DFT results

r2SCAN+rVV10 on rescaled r2SCAN geometries run on CoSi2 (cobalt disilicide) (Fm-3m), neutral Co vacancy, reference state for the removed atom: pure Co (remark: not checked against measurements) finished: formation enthalpy = 2.10 eV